{"compound": "short-circuited VN(111)/Hf0.5Zr0.5O2(001)/VN(111) capacitor with a polar Pca2_1 film and V-terminated electrodes", "system": "8 cation planes thick, ordered alloy, rock-salt VN strained to fit the film, abrupt single-domain model, polarization counted from cubic fluorite, polarized from bottom to top, with one O moved from the film's outermost layer into the electrode at the top interface, one per 79 Å², neutral cell", "method": "r2SCAN+rVV10", "remark": "this method missed its lab check; an electrode reconstructed; the vacancy moved or changed its form; the defect may be spread over several sites; includes a change in the film far from the defect", "net energy of relocating that O atom into the electrode [eV]": 1.31}
{"compound": "clean rutile TiO2(110)", "system": "ordered monolayer of the carboxylic acid C12H25NO2 (R-COOH → RCOO* + H*, R = 11-aminoundecyl, H* on a surface anion)", "method": "r2SCAN+rVV10 on rev-vdW-DF2 geometries", "remark": "this kind of calculation missed its lab check; sensitive to the slab's thickness; at one density or more, not every molecule is bonded to the surface; at one density or more, protons moved, so the layer isn't quite the equation's product", "SAM packing density with the lowest energy per adsorbate (2.61 vs 3.49 vs 5.23) [molecules/nm²]": 2.61}
{"compound": "a-HfO2 on a-InGa3Zn2O8", "system": "In atom (bonded to 5 O at 2.05 to 2.26 Å; 2.3 Å from the defect's centre; 1.3 Å into the amorphous InGa3Zn2O8 from the interface) at an O vacancy with added 2 F (charge 0; 0.3 Å into the amorphous HfO2 from the interface) in a stack", "method": "HSE06 hybrid DFT", "remark": "one small model of the interface", "ground-state IAO charge of In [e]": 1.24}
{"compound": "hydroxylated monoclinic HfO2(-111), with 2.3 terminal OH and 2.3 bridging OH per nm²", "system": "surface O atom (bonded to H and Hf, and to Al of the adsorbate; donating an H bond to O; level with the adsorbate-free surface's top heavy atom) beside intact adsorbed Al(NMe2)3, coverage 0.76 per nm²", "method": "r2SCAN+rVV10", "internuclear distance of the oxygen-hydrogen bond [angstrom]": 0.97, "internuclear distance of the oxygen-hafnium bond [angstrom]": 2.14, "interatomic distance of the O-Al bond (substrate to adsorbate) [angstrom]": 1.81, "H···O distance as donor D in D–H···O [angstrom]": 2.05}
{"compound": "HfSiO4", "space_group": "I41/amd", "system": "Y on Hf's site next to a vacancy of O, charge 0, spin 1/2, about Cs symmetry, nucleus: O with 1 Si at 1.62 Å and 2 Hf at 2.13 to 2.29 Å, 1.62 Å from the atom with the most spin, mean of 2 alike", "method": "DD-PBE0 on HSE06 geometries", "remark": "this charge is never the stable one", "Fermi contact hyperfine coupling a_iso of ¹⁷O [MHz]": -31.8, "anisotropic ¹⁷O hyperfine coupling constant b (A∥ = a + 2b) [MHz]": -9.78, "nuclear quadrupole coupling constant of ¹⁷O [MHz]": -3.07, "Voronoi spin population of the atom [electrons]": 0.057}
{"compound": "pristine Ru(0001) slab", "system": "band of the Si-Cl stretch of Cl bonded to Si (mixed with the Ru-Si stretch of Si bonded to three Cl and Ru; one mode per cell) at the reacting site after the step SiCl4 → SiCl3* + Cl*, 1.0 nm² supercell", "method": "DFT (PBEsol)", "remark": "not checked against measurements; the product may have lower forms", "IR intensity per cell with the field normal to the surface [km/mol]": 68}
{"compound": "A-La2O3", "system": "titanium atom occupying a lanthanum lattice site, overall spin moment 1 μB when the defect charge is 0, 0 μB when it is -1, metastable arrangement when it is -1", "method": "r2SCAN meta-GGA", "remark": "the host also self-traps holes; such values missed their lab check", "full width at half maximum of the emission band at 0 K for hole capture at charge -1 [eV]": 0.46}
{"compound": "Pca2_1 Hf0.5Zr0.5O2(111) ferroelectric capacitor with Pt(111) electrodes under short-circuit boundary conditions", "system": "6 cation planes thick, ordered alloy, fcc Pt strained to fit the film, abrupt single-domain model, polarization counted from cubic fluorite, with 1/2 H added for each outermost cation at its top interface, polarized away from the top interface", "method": "PBEsol on r2SCAN+rVV10 geometries", "remark": "not checked against measurements; an electrode reconstructed in the reference capacitor; includes any change in the interface's reconstruction", "interface hydrogenation energy with respect to the stoichiometric interface and H2 at 0 K, with no corrections applied [eV per H added]": -0.38}
{"compound": "sapphire (Al2O3)", "system": "nitrogen atom occupying an oxygen lattice site paired with a magnesium atom occupying an aluminum lattice site, charge +1, spin 1/2, about C1 symmetry, nucleus: N with 1 O at 1.42 Å, 2 Al at 1.93 to 2.06 Å and 1 Mg at 2.15 Å, part of the defect and with the most spin", "method": "r2SCAN on HSE06 geometries", "¹⁴N NQCC [MHz]": -7.55, "Voronoi spin population of the atom [electrons]": 0.718}
{"compound": "interstitial H in amorphous In-Zn-O with an In/Zn atomic ratio of 5/1", "system": "structure 5, 174 atoms per cell", "method": "HSE06 + transition-state theory with r2SCAN prefactors", "remark": "a learned potential made the glass; the activation energy is too high, to judge by measurements", "lg(D0 / cm² s⁻¹), charge state +1, Arrhenius fit over 100–400 °C": -0.3}
{"compound": "amorphous In-Zn oxide (In:Zn = 1:2)", "system": "19 O atoms (those within 4 Å of the defect) at an O vacancy holding two H (charge 0; as two H on metals; the missing O was bonded to 2 In and 2 Zn; nearest metals In at 2.1 Å, Zn at 2.2 Å, Zn at 2.4 Å, In at 2.8 Å and Zn at 3.0 Å)", "method": "r2SCAN meta-GGA", "remark": "not checked against measurements; a learned potential made the glass; includes a lasting rearrangement of the glass", "average initial-state O 1s core-level binding energy shift relative to the same atoms in the defect-free structure [eV]": 0.07}
{"compound": "amorphous SiO2 with 4.1 OH per nm²", "system": "reaction O-H* + O-GeCl3* → (O)2GeCl2* + HCl (later ligand exchange; following O-H* + GeCl4 → O-GeCl3* + HCl; the grafted Ge is bonded to one O of the surface), 1.45 nm² cell", "method": "RPBE//r2SCAN+rVV10", "remark": "not checked against measurements; one patch of a glass that a learned potential made", "reaction energy to the separated products [eV]": 0.22, "E_rxn to the isolated products, best site sampled [eV]": 0.10, "surface reaction energy excluding product desorption [eV]": 0.25, "energy cost of desorbing the gaseous product from the surface [eV]": -0.04}